We ran DFT (r2SCAN) on the (112) surface of YScGa4 (Imm2) and found that its surface energy σ is 1.07 J/m2.